DFT results

Task: estimate the DFT (r2SCAN) result for UBaP2 [R-3m].
Answer: average surface energy of the equilibrium crystal shape 0.57 J/m², area fraction of the dominant facet family in the Wulff shape 99 %, flatness of the Wulff polyhedron 1, elongation of the equilibrium crystal shape 1.05, degree of sphericity of the equilibrium crystal habit 0.81 and 5 nm particle formation energy -1.147 eV/atom

Task: estimate the DFT (r2SCAN) result for Hg4Zr3Sc2B8 [P-3m1].
Answer: average surface energy of the equilibrium crystal shape 0.81 J/m², area fraction of the dominant facet family in the Wulff shape 72 %, flatness of the Wulff polyhedron 5.28 and elongation of the equilibrium crystal shape 1